- NaHg2OsO4 (space group I-4m2): r²SCAN+rVV10 mean electron mass 2.40 m_e
- YAg3Sc2S6 (space group C2/m): r2SCAN meta-GGA mean electron mass 1.60 m_e
- Zn(AsF6)2 (space group P-1): r²SCAN+rVV10 mean electron mass 0.77 m_e
- Na4MgSi2Te6 (space group C2): r²SCAN+rVV10 mean electron mass 0.70 m_e
- K3NdBi2Se6 (space group C2/m): r²SCAN+rVV10 mean electron mass 0.60 m_e
- Li3US4 (space group I4/mmm): r2SCAN meta-GGA mean electron mass 4.50 m_e
- C5H9N3 (space group P21/c): r²SCAN+rVV10 mean electron mass 2.90 m_e
- C19H14NOPS (space group P-1): r²SCAN+rVV10 mean electron mass 21.00 m_e
- Pb4Zr3TiO12 (space group Pm): r2SCAN meta-GGA mean electron mass 2.10 m_e
- Rb2HgSeBr6 (space group I4/mmm): r²SCAN+rVV10 mean electron mass 0.33 m_e
- Na2SrPaS4 (space group I-4m2): r²SCAN+rVV10 mean electron mass 0.81 m_e
- ordered ZnSe0.2S0.8 (space group P3m1): r2SCAN meta-GGA mean electron mass 0.20 m_e